DFT results

crystal  symmetry  method  ΔEf [eV atom⁻¹]
W17O47  P2/m  r²SCAN  -2.31
Bi3FeO7  P21  r²SCAN  -1.22
In5As3Se3  Cm  r2SCAN+rVV10  -0.49
K2Cd(CO3)2  R-3m  optB86b-vdW  -1.70